Relaxed structures from a DFT study of Ni on In's site at the P core of the 30° Shockley partial in InP (F-43m)

They can include metastable forms and reference structures, such as a clean host or a free molecule. Learned potentials proposed many of the starting structures, and made any amorphous part.

The defect in the dipole's cell (In287NiP288, net moment 3 μB), relaxed in r2SCAN:
576
Lattice="22.3452 -20.4671 0.9988 21.172 20.4671 -0.9253 0 0 16.707" pbc="T T T"
P 13.007 9.783 -0.404
In 15.435 10.627 -0.275
In 29.943 10.755 -0.321
P 15.468 13.192 -0.253
P 17.892 6.378 -0.225
P 25.158 6.39 -0.188
In 20.311 7.222 -0.188
In 27.563 7.26 -0.246
P 20.285 9.779 -0.204
P 27.55 9.815 -0.246
In 22.701 10.627 -0.197
P 22.704 13.184 -0.159
In 17.895 14.04 -0.173
In 25.117 14.029 -0.191
In 25.22 3.835 -0.127
P 17.965 16.601 -0.082
P 25.134 16.586 -0.109
In 20.393 17.467 -0.057
In 15.834 0.407 0.033
In 22.941 0.418 0.03
P 13.507 -0.544 0.135
In 27.994 -2.983 0.243
In 13.449 -3.128 0.285
P 30.528 -7.234 0.395
Ni 11.132 -6.598 0.393
P 32.973 -3.748 0.379
In 32.947 -6.334 0.489
P 11.206 -4.332 0.493
P 8.937 -7.175 0.691
In 6.361 -3.023 0.748
In 35.415 -2.944 0.842
P 6.399 -0.456 0.877
In 4.071 0.462 0.995
P 42.952 -0.439 1.094
In 40.56 0.429 1.153
P 4.412 2.999 1.244
P 35.628 -0.401 1.26
In 6.871 3.811 1.306
P 6.925 6.373 1.421
In 35.94 3.919 1.511
P 9.992 -0.712 1.633
P 35.967 6.461 1.55
In 9.361 7.194 1.617
P 11.89 2.897 1.717
P 33.534 3.144 1.707
In 31.144 7.315 1.704
P 31.132 9.848 1.735
In 11.796 10.662 1.666
In 14.297 3.809 1.844
P 14.243 6.371 1.764
P 28.764 6.399 1.835
P 16.654 9.783 1.824
In 26.316 10.633 1.842
In 28.816 3.846 1.898
P 21.526 6.375 1.908
In 16.667 7.222 1.852
In 23.937 7.226 1.899
P 23.907 9.78 1.888
In 19.075 10.63 1.883
P 19.094 13.19 1.92
P 26.309 13.183 1.886
In 21.513 14.042 1.938
P 31.291 -0.451 2.03
P 19.182 2.971 1.956
P 26.426 2.973 1.966
In 21.593 3.82 1.973
P 21.568 16.601 2.029
In 23.984 17.463 2.003
P 24.177 -0.442 2.116
In 12.242 0.376 2.133
In 19.339 0.421 2.135
In 26.572 0.421 2.085
In 21.94 -16.617 2.243
P 16.942 -0.434 2.184
P 19.529 -17.48 2.288
P 22.005 -14.059 2.33
In 24.422 -13.212 2.338
In 21.986 -6.392 2.337
P 21.927 -3.837 2.262
In 17.075 -2.991 2.288
In 24.338 -2.994 2.274
In 33.533 0.677 2.265
In 17.202 -13.174 2.389
P 24.444 -10.652 2.369
P 17.197 -10.627 2.417
In 19.604 -9.787 2.369
In 26.866 -9.812 2.417
P 26.856 -7.25 2.386
P 12.185 -7.157 2.354
P 19.576 -7.234 2.35
In 14.629 -6.42 2.392
P 14.688 -3.858 2.393
P 29.235 -3.839 2.363
In 9.992 -3.211 2.422
In 31.657 -2.968 2.411
In 12.344 -9.699 2.523
In 29.277 -6.401 2.463
P 31.728 -10.694 2.563
P 34.164 -7.226 2.603
In 7.55 -6.455 2.698
In 36.6 -6.407 2.825
P 7.561 -3.899 2.788
In 7.853 0.389 2.802
P 36.66 -3.843 2.912
In 39.109 -3.011 3.013
P 2.972 -0.442 3.1
P 39.365 -0.458 3.228
In 0.586 0.434 3.155
In 36.99 0.401 3.323
P 8.143 2.903 3.377
P 37.104 2.976 3.56
In 34.762 7.322 3.642
In 10.596 3.709 3.744
P 10.586 6.298 3.727
In 32.362 4.012 3.811
P 32.343 6.531 3.797
In 13.002 7.204 3.834
P 13.007 9.781 3.774
In 29.927 10.672 3.833
In 27.554 7.247 3.925
P 27.524 9.796 3.926
In 15.432 10.632 3.903
P 15.458 13.199 3.927
P 15.526 2.964 3.97
P 30.029 2.981 3.975
In 17.95 3.813 4.028
In 25.214 3.826 4.047
P 17.888 6.372 3.953
P 25.152 6.38 3.986
In 20.308 7.222 3.99
P 20.288 9.78 3.972
In 22.704 10.634 3.979
P 22.718 13.193 4.018
In 17.886 14.039 4.011
In 25.133 14.05 3.985
In 30.108 0.411 4.135
P 22.815 2.968 4.07
P 17.945 16.6 4.109
P 25.193 16.613 4.066
In 20.37 17.462 4.125
P 27.733 -0.453 4.21
P 20.582 -0.44 4.209
In 15.654 0.416 4.235
In 22.974 0.417 4.197
P 23.131 -17.475 4.33
In 25.555 -16.616 4.338
In 20.707 -2.994 4.343
In 18.329 -16.614 4.387
P 25.629 -14.058 4.431
In 20.798 -13.203 4.423
P 23.204 -7.243 4.432
In 18.332 -6.395 4.424
P 18.306 -3.84 4.37
P 25.564 -3.848 4.381
In 27.981 -2.999 4.426
P 13.22 -0.447 4.367
P 18.388 -14.056 4.464
In 28.057 -13.22 4.499
P 28.091 -10.655 4.516
P 20.81 -10.645 4.455
In 15.983 -9.78 4.51
In 23.225 -9.8 4.453
P 15.921 -7.235 4.465
In 25.623 -6.406 4.463
In 13.462 -3.004 4.462
P 13.572 -10.603 4.578
In 30.518 -9.807 4.63
P 30.531 -7.23 4.571
In 11.127 -6.387 4.568
P 32.987 -3.743 4.555
In 32.952 -6.332 4.665
P 11.052 -3.789 4.677
P 8.73 -7.251 4.804
In 6.444 -3.009 4.908
In 35.45 -2.984 5.007
P 6.739 -0.446 4.999
In 4.298 0.421 5.134
In 33.565 0.67 5.203
P 42.88 -0.444 5.287
P 35.809 -0.464 5.437
In 40.496 0.434 5.361
P 4.448 2.978 5.409
In 6.891 3.802 5.459
P 6.935 6.368 5.582
In 35.957 3.928 5.658
P 35.965 6.473 5.72
In 9.367 7.195 5.785
In 11.796 10.665 5.842
P 11.843 2.88 5.926
P 33.566 3.121 5.86
P 14.232 6.356 5.946
In 31.137 7.312 5.908
P 31.128 9.847 5.918
In 14.274 3.789 6.033
In 28.807 3.845 6.045
P 28.757 6.398 6.01
In 16.658 7.214 6.028
P 16.651 9.777 5.998
In 26.313 10.625 6.022
P 19.19 2.974 6.13
P 26.418 2.97 6.142
In 21.6 3.821 6.149
P 21.527 6.376 6.083
In 23.938 7.224 6.073
P 23.904 9.778 6.065
In 19.075 10.625 6.058
P 19.098 13.186 6.093
P 26.302 13.177 6.069
In 21.517 14.042 6.112
P 31.458 -0.391 6.203
P 21.576 16.602 6.194
In 23.99 17.474 6.161
P 16.968 -0.439 6.281
P 24.156 -0.447 6.311
In 19.36 0.422 6.27
In 26.544 0.418 6.29
In 21.927 -16.613 6.424
P 21.921 -3.84 6.446
In 17.093 -2.993 6.449
P 19.513 -17.476 6.467
P 21.999 -14.055 6.507
In 24.416 -13.201 6.516
P 24.445 -10.643 6.544
In 19.601 -9.785 6.545
P 19.559 -7.231 6.519
In 21.975 -6.396 6.511
P 14.704 -3.859 6.526
P 29.257 -3.821 6.537
In 24.332 -2.999 6.454
In 17.203 -13.174 6.563
P 17.192 -10.624 6.594
In 26.868 -9.804 6.595
P 26.864 -7.241 6.562
In 14.742 -6.416 6.58
In 29.287 -6.388 6.639
In 31.678 -2.926 6.581
In 12.102 0.391 6.56
P 31.73 -10.693 6.736
In 12.374 -9.806 6.69
P 12.341 -7.265 6.657
P 34.163 -7.224 6.782
In 7.537 -6.456 6.913
In 9.934 -3.117 6.902
In 36.598 -6.404 7.014
P 7.53 -3.908 7.004
P 36.646 -3.839 7.116
In 39.089 -2.991 7.201
P 3.005 -0.429 7.19
In 7.687 0.436 7.231
In 0.611 0.435 7.274
P 39.29 -0.433 7.443
In 36.905 0.481 7.57
P 8.094 2.958 7.581
P 9.935 -0.641 7.741
P 37.091 3.031 7.747
In 34.76 7.302 7.834
In 10.564 3.736 7.943
P 10.577 6.318 7.907
In 32.357 3.914 7.964
P 32.354 6.462 7.968
In 12.998 7.211 8.012
P 13.008 9.786 7.95
In 29.914 10.649 8.022
P 15.557 2.973 8.144
P 29.999 3.005 8.145
P 17.897 6.388 8.129
In 27.547 7.229 8.107
P 27.516 9.781 8.105
In 15.437 10.629 8.079
P 15.47 13.194 8.102
In 30.185 0.465 8.249
In 17.968 3.834 8.2
In 25.214 3.823 8.227
P 25.144 6.376 8.165
In 20.315 7.227 8.166
P 20.288 9.783 8.151
In 22.703 10.63 8.158
P 22.707 13.186 8.199
In 17.898 14.042 8.184
In 25.118 14.034 8.169
P 25.134 16.59 8.245
P 22.812 2.967 8.25
P 17.965 16.603 8.272
In 20.393 17.468 8.298
P 20.537 -0.433 8.396
P 27.798 -0.436 8.365
In 15.858 0.437 8.388
In 22.939 0.413 8.383
P 23.139 -17.475 8.496
In 25.565 -16.618 8.496
In 20.697 -2.986 8.523
P 13.523 -0.484 8.491
In 18.332 -16.606 8.571
P 25.632 -14.06 8.596
P 18.387 -14.049 8.642
In 20.798 -13.198 8.602
P 20.813 -10.641 8.63
In 23.227 -9.797 8.63
P 23.208 -7.239 8.603
In 18.354 -6.389 8.616
In 25.627 -6.4 8.636
P 18.292 -3.832 8.554
P 25.575 -3.841 8.555
In 13.549 -3.042 8.642
In 27.992 -2.985 8.595
In 28.063 -13.231 8.666
P 28.092 -10.663 8.69
In 15.981 -9.786 8.694
P 15.947 -7.233 8.679
P 30.528 -7.234 8.748
P 32.973 -3.746 8.733
P 13.569 -10.616 8.791
In 30.518 -9.811 8.806
In 11.183 -6.569 8.825
In 32.947 -6.334 8.842
P 11.227 -4.053 8.845
P 8.742 -7.28 8.989
In 6.355 -3.013 9.098
In 35.415 -2.941 9.195
P 6.396 -0.447 9.229
In 4.064 0.464 9.349
P 42.952 -0.438 9.448
In 40.56 0.431 9.506
P 35.628 -0.398 9.613
P 4.409 3 9.598
In 6.864 3.825 9.66
P 6.923 6.383 9.775
In 35.939 3.923 9.868
P 35.963 6.467 9.914
P 9.98 -0.65 9.985
In 9.362 7.197 9.972
In 11.796 10.664 10.02
P 11.894 2.916 10.073
P 33.533 3.147 10.064
P 14.246 6.38 10.119
In 31.145 7.304 10.064
P 31.134 9.843 10.096
In 14.303 3.82 10.2
P 28.763 6.395 10.19
In 16.671 7.227 10.207
P 16.657 9.787 10.179
P 23.91 9.782 10.244
In 19.079 10.633 10.238
In 26.321 10.631 10.206
P 26.322 13.185 10.243
P 19.185 2.975 10.31
P 26.426 2.971 10.32
In 21.596 3.823 10.328
In 28.816 3.842 10.253
P 21.528 6.378 10.262
In 23.939 7.228 10.255
P 19.101 13.193 10.276
In 21.522 14.043 10.3
P 31.291 -0.449 10.385
In 26.572 0.419 10.439
P 21.57 16.603 10.383
In 23.985 17.464 10.36
P 16.949 -0.429 10.538
P 24.178 -0.442 10.47
In 12.246 0.401 10.497
In 19.347 0.425 10.491
P 19.527 -17.478 10.64
In 21.939 -16.616 10.596
P 21.928 -3.836 10.616
In 24.339 -2.994 10.627
In 33.533 0.679 10.62
P 22.003 -14.058 10.681
In 17.201 -13.178 10.743
In 24.422 -13.211 10.691
P 24.443 -10.651 10.721
In 19.607 -9.787 10.722
P 26.854 -7.25 10.737
P 19.581 -7.233 10.7
In 21.991 -6.392 10.687
P 29.234 -3.838 10.717
In 17.098 -2.984 10.65
P 17.199 -10.63 10.771
In 26.865 -9.812 10.77
In 14.748 -6.408 10.789
In 29.276 -6.401 10.816
P 14.708 -3.849 10.758
In 9.974 -3.118 10.841
In 31.656 -2.967 10.765
P 31.728 -10.691 10.917
In 12.38 -9.802 10.921
P 12.353 -7.259 10.967
P 34.164 -7.224 10.957
In 7.559 -6.44 11.102
P 7.566 -3.888 11.136
In 36.6 -6.406 11.179
In 7.834 0.417 11.159
P 36.659 -3.841 11.265
In 39.109 -3.01 11.367
P 2.973 -0.441 11.456
In 0.586 0.435 11.51
P 39.366 -0.457 11.582
In 36.99 0.401 11.676
P 8.138 2.921 11.732
P 37.104 2.976 11.914
In 34.768 7.315 12.025
In 10.596 3.713 12.103
P 10.586 6.301 12.083
P 13.007 9.782 12.129
In 32.362 4.017 12.169
P 32.344 6.537 12.161
In 13.002 7.205 12.19
In 29.939 10.676 12.207
P 15.528 2.967 12.325
P 30.03 2.984 12.332
P 17.891 6.375 12.307
P 25.156 6.384 12.341
In 20.31 7.224 12.345
In 27.559 7.251 12.283
P 20.293 9.783 12.327
P 27.534 9.801 12.284
In 15.433 10.633 12.257
In 22.71 10.637 12.337
P 15.458 13.199 12.28
P 22.818 2.972 12.425
In 17.952 3.816 12.383
In 25.217 3.83 12.402
P 22.738 13.196 12.377
In 17.886 14.039 12.364
In 25.161 14.049 12.358
P 25.199 16.613 12.42
In 30.109 0.413 12.49
P 17.945 16.6 12.462
In 20.371 17.462 12.48
P 27.734 -0.452 12.565
P 20.586 -0.436 12.566
In 15.657 0.418 12.59
In 22.978 0.421 12.552
P 23.13 -17.474 12.683
In 18.33 -16.614 12.741
In 25.554 -16.615 12.693
P 18.317 -3.838 12.733
P 25.565 -3.847 12.735
In 20.716 -2.989 12.7
P 13.223 -0.444 12.72
P 18.388 -14.056 12.819
P 25.628 -14.057 12.785
In 20.798 -13.202 12.777
P 20.811 -10.644 12.809
In 23.225 -9.799 12.806
P 23.206 -7.241 12.785
In 18.374 -6.392 12.795
In 25.625 -6.405 12.816
In 13.476 -3 12.834
In 27.981 -2.997 12.78
In 28.056 -13.219 12.856
P 28.09 -10.654 12.871
In 15.995 -9.787 12.871
P 15.978 -7.242 12.857
P 30.53 -7.229 12.924
P 32.986 -3.743 12.908
P 13.588 -10.613 12.997
In 30.517 -9.806 12.985
In 32.951 -6.332 13.018
P 11.063 -3.782 13.049
In 11.163 -6.377 13.095
P 8.758 -7.245 13.184
In 6.451 -3.011 13.272
In 35.449 -2.984 13.361
P 6.74 -0.448 13.352
In 4.299 0.421 13.492
P 42.88 -0.443 13.641
In 33.565 0.67 13.559
In 40.497 0.435 13.714
P 35.809 -0.464 13.789
P 4.447 2.978 13.763
In 6.892 3.799 13.822
P 6.935 6.366 13.94
In 35.961 3.921 14.018
P 35.974 6.462 14.09
In 9.366 7.195 14.141
P 33.567 3.121 14.215
In 11.796 10.664 14.196
P 11.841 2.865 14.281
P 14.23 6.35 14.3
In 31.144 7.341 14.27
P 31.142 9.876 14.291
In 14.269 3.78 14.389
In 28.81 3.857 14.401
P 21.531 6.378 14.438
P 28.766 6.411 14.366
In 16.656 7.21 14.382
In 23.942 7.228 14.429
P 16.651 9.774 14.351
P 23.913 9.782 14.421
In 19.074 10.624 14.412
In 26.323 10.632 14.385
P 19.099 13.185 14.445
P 26.348 13.182 14.437
P 19.191 2.975 14.484
P 26.423 2.977 14.496
In 21.601 3.824 14.504
In 21.518 14.041 14.463
P 21.577 16.601 14.547
In 23.993 17.472 14.516
P 16.969 -0.439 14.634
P 31.458 -0.391 14.558
In 19.359 0.424 14.626
In 26.547 0.424 14.644
P 24.159 -0.443 14.665
P 19.514 -17.476 14.821
In 21.928 -16.612 14.778
P 21.926 -3.837 14.803
In 17.089 -2.993 14.809
In 24.336 -2.995 14.809
P 22 -14.055 14.86
In 17.207 -13.173 14.921
In 24.416 -13.2 14.87
P 24.445 -10.642 14.898
In 19.606 -9.786 14.904
P 19.578 -7.232 14.891
P 26.864 -7.24 14.916
In 14.727 -6.423 14.937
In 21.988 -6.393 14.872
P 14.707 -3.863 14.89
P 29.257 -3.82 14.891
In 31.678 -2.926 14.935
In 12.098 0.371 14.922
P 17.2 -10.625 14.958
In 26.868 -9.803 14.951
In 29.287 -6.387 14.993
P 31.729 -10.693 15.09
In 12.372 -9.706 15.082
P 34.162 -7.224 15.135
P 12.326 -7.166 15.219
In 7.609 -6.467 15.349
In 9.963 -3.195 15.321
In 36.596 -6.405 15.367
P 7.532 -3.916 15.36
P 36.646 -3.84 15.469
P 3.006 -0.43 15.545
In 39.09 -2.993 15.554
In 0.613 0.435 15.629
In 7.705 0.407 15.588
P 39.293 -0.436 15.796
In 36.907 0.475 15.924
P 8.1 2.937 15.935
P 9.944 -0.696 16.097
P 37.095 3.023 16.104
In 34.758 7.319 16.189
In 10.565 3.729 16.296
In 32.358 3.92 16.316
P 10.577 6.312 16.261
P 32.356 6.467 16.322
In 12.997 7.207 16.365
P 15.546 2.951 16.497
P 30.001 3.009 16.498
In 30.186 0.468 16.603
P 22.817 2.973 16.604
In 17.957 3.822 16.554
P 20.539 -0.431 16.749
P 27.799 -0.434 16.719
P 23.14 -17.475 16.85
In 18.334 -16.607 16.926
In 25.566 -16.619 16.851
P 18.293 -3.831 16.91
P 25.578 -3.839 16.91
In 20.696 -2.985 16.877
P 18.391 -14.051 16.999
P 25.632 -14.06 16.95
In 20.8 -13.199 16.958
In 28.064 -13.233 17.023
P 28.092 -10.664 17.045
P 20.816 -10.643 16.987
In 15.974 -9.774 17.049
In 23.229 -9.797 16.986
P 15.943 -7.225 17.039
P 23.213 -7.239 16.964
In 18.346 -6.389 16.976
In 25.63 -6.398 16.993
P 13.567 -10.604 17.151
In 30.517 -9.812 17.16
